Computed values

α-quartz SiO2, H–O complex (H_{i}–O_{i}), charge +1 / DFT (r2SCAN) / net atomic charge from Bader analysis for one O atom 0.5 Å from the center of the defect: -0.61 e / net atomic charge from Bader analysis for one O atom 1.7 Å from the center of the defect: -0.99 e / net atomic charge from Bader analysis for one O atom 2.1 Å from the center of the defect: -1.60 e / net atomic charge from Bader analysis for one O atom 2.4 Å from the center of the defect: -1.60 e / net atomic charge from Bader analysis for one O atom 2.6 Å from the center of the defect: -1.61 e / q_Bader(Si) averaged over 2 atoms 2.7 Å from the defect center: 3.22 e